First-principles data

monoclinic Cd3 S1 Se1 Te1 [No. 8]
functional: PBE+D3
remark: doubtful: it includes the strain energy of another functional's geometry
heat of formation: -0.56 eV/atom

rhombohedral Mg1 Sb1 Se3 [No. 148], sheet, 1L nanosheet
functional: PET-MAD-S 1.6+D3(BJ) (machine-learned potential)
heat of formation: -0.52 eV/atom

orthorhombic Mg₃Ag intermetallic [No. 71]
functional: DFT-r2SCAN
remark: doubtful: it includes the strain energy of another functional's geometry
heat of formation: -0.10 eV/atom

SnGe [F-43m]
functional: DFT-r2SCAN
remark: doubtful: it includes the strain energy of another functional's geometry
heat of formation: 0.04 eV/atom

LiPbOI [C2/m]
functional: MACE-MPA-0 (machine-learned potential)
heat of formation: -1.34 eV/atom

K2PtC2 [P-3m1]
functional: DFT (LDA)
remark: doubtful: it includes the strain energy of another functional's geometry
heat of formation: -0.02 eV/atom

WSeS, sheet
functional: DFT-r2SCAN
remark: doubtful: it includes the strain energy of another functional's geometry
heat of formation: -0.74 eV/atom

WMoSi4 [Cmmm]
functional: BLYP
remark: doubtful: it includes the strain energy of another functional's geometry
heat of formation: -0.01 eV/atom

monoclinic Ge1 O5 W1 [No. 8]
functional: DFT-r2SCAN
remark: doubtful: it includes the strain energy of another functional's geometry
heat of formation: -1.88 eV/atom

spinel Fe2MnO4 [Fd-3m]
functional: DFT-PBEsol
remark: not the ground state; doubtful
heat of formation: -1.34 eV/atom
expt.: formation enthalpy -1226.3 kJ/mol (298 K)

rhombohedral ordered Mg₀.₄Cd₀.₂Zn₀.₄O [No. 160]
functional: DFT-PBEsol
heat of formation: -1.85 eV/atom

tetragonal S5 Se1 Zn6 [No. 115]
functional: DFT-PBEsol
heat of formation: -0.80 eV/atom